Calculated properties

When chalcopyrite CdGeP2 (space group I-42d) is calculated with PET-OMat-S (machine-learned potential), the softest optical mode frequency at q = 0 (negative if unstable) is 62.31 cm^-1.
When LaPdPb2Si (space group I4mm) is calculated with PET-MAD-S 1.6 (machine-learned potential), the softest optical mode frequency at q = 0 (negative if unstable) is 53.84 cm^-1.
We ran DFT (PBEsol) on ZrTiGe (space group P-62m) and found that its softest optical mode frequency at q = 0 (negative if unstable) is 137.5 cm^-1, its basal-plane resistivity due to electron-phonon scattering at 300 K is 82.51 uOhm cm, its phonon-limited resistivity along the c axis at 300 K is 17.51 uOhm cm, its electron-phonon coupling constant λ is 0.192 and its electronic mean free path ℓ at 300 K is 6.724 nm.
We ran MACE-MPA-0 (machine-learned potential) on Co2NiAl3 (space group P4/mmm) (at the lattice parameters of Co2PtAl3) (remark: doubtful: it relaxed to a cell whose proportions differ from the given one's by over 8%) and found that its softest optical mode frequency at q = 0 (negative if unstable) is 117.5 cm^-1.